[SevenNet-0+D3(BJ) (machine-learned potential)] CdPO2F [P21/m] (remark: doubtful: it relaxed to a cell whose proportions differ from the given one's by over 8%): lowest Γ-point phonon frequency excluding acoustic modes (imaginary reported as negative) = -452.1 cm⁻¹